Calculated properties

r2SCAN+rVV10 predicts that SnK₂AsH [P2₁/m] has an energy separation between the two highest valence bands of 0.94 eV.
r2SCAN gives Ca₄O₃F₂ [C2/m] an energy separation between the two highest valence bands of 0.01 eV.
r2SCAN+rVV10 gives Fr2AgSbCl6 [Fm-3m] an energy separation between the two highest valence bands of 1.15 eV.
r2SCAN+rVV10 predicts that Bi₆SiTe₁₀ [R3̄m] has an energy separation between the two highest valence bands of 0.03 eV.
r2SCAN+rVV10 predicts that Na3Dy2TmTe6 [C2/m] has an energy separation between the two highest valence bands of 0.00 eV.
r2SCAN predicts that AgLuS₂ [I4₁/amd] has an energy separation between the two highest valence bands of 0.00 eV.
r2SCAN gives HfBa₂OS₃ [Immm] an energy separation between the two highest valence bands of 0.05 eV.
r2SCAN+rVV10 gives C10H12ClNO [P-1] an energy separation between the two highest valence bands of 0.06 eV.
r2SCAN predicts that delafossite AgLuO₂ has an energy separation between the two highest valence bands of 0.59 eV.
r2SCAN gives ScRb₃F₆ [Fm3̄m] an energy separation between the two highest valence bands of 0.00 eV.
r2SCAN gives OsPbBaO₆ [P312] an energy separation between the two highest valence bands of 0.94 eV.
r2SCAN+rVV10 gives InNaCs₂I₆ [Fm3̄m] an energy separation between the two highest valence bands of 0.00 eV.
r2SCAN gives Al₅La₃O₁₂ [Ia3̄d] an energy separation between the two highest valence bands of 0.14 eV.
r2SCAN gives SnCaNaK [F4̄3m] an energy separation between the two highest valence bands of 0.00 eV.
r2SCAN+rVV10 predicts that Tl4Tb3YS8 [R-3m] has an energy separation between the two highest valence bands of 0.78 eV.
r2SCAN gives AuLu₃O₆ [P1̄] an energy separation between the two highest valence bands of 0.12 eV.
r2SCAN predicts that NbNaO₂ [P6₃/mmc] has an energy separation between the two highest valence bands of 0.23 eV.
r2SCAN+rVV10 predicts that CsRb3I4 [Pm-3m] has an energy separation between the two highest valence bands of 0.00 eV.
r2SCAN+rVV10 gives In₂BiTe₄ [P4/nnc] an energy separation between the two highest valence bands of 0.00 eV.
r2SCAN gives Ca₉O₂F₁₄ [P3̄] an energy separation between the two highest valence bands of 0.00 eV.
r2SCAN gives TlZnGaO4 [R3m] an energy separation between the two highest valence bands of 0.00 eV.
r2SCAN+rVV10 predicts that ZnLiCsCl₄ [P2₁/m] has an energy separation between the two highest valence bands of 0.45 eV.
r2SCAN+rVV10 predicts that C₁₄H₁₆F₂N₂O₃ [P1̄] has an energy separation between the two highest valence bands of 0.11 eV.
r2SCAN+rVV10 predicts that BiYSe₃ [R3m] has an energy separation between the two highest valence bands of 0.44 eV.
r2SCAN+rVV10 predicts that BiAgCaBa [F4̄3m] has an energy separation between the two highest valence bands of 1.60 eV.
r2SCAN+rVV10 gives C₂H₈NO₅P [P2₁/c] an energy separation between the two highest valence bands of 0.00 eV.
r2SCAN+rVV10 predicts that InYSe₃ [P3m1] has an energy separation between the two highest valence bands of 0.00 eV.
r2SCAN+rVV10 gives Be₂HgRb₂Br₆ [P1̄] an energy separation between the two highest valence bands of 0.66 eV.
r2SCAN gives BiGaTeO6 [P-31c] an energy separation between the two highest valence bands of 1.10 eV.
r2SCAN+rVV10 predicts that CsAgAu2Se2 [C2/m] has an energy separation between the two highest valence bands of 0.54 eV.
r2SCAN predicts that SrPa2N4 [Cmcm] has an energy separation between the two highest valence bands of 0.40 eV.
r2SCAN predicts that MgTeO₄ [Pbcn] has an energy separation between the two highest valence bands of 0.00 eV.